Simulation summary

r2SCAN+rVV10 gives BaTl3 (P63/mmc) a net magnetic moment μ of 0.00 μB per atom.

r2SCAN+rVV10 gives K1 Li3 Se4 Ti1 (#160) a net magnetic moment μ of 0.00 μB per atom.

r2SCAN+U predicts that F6 Na2 Ni1 (#225) has a net magnetic moment μ of 0.00 μB per atom.

HSE gives Pd1 S1 Sn1 (#198) a net magnetic moment μ of 0.00 μB per atom.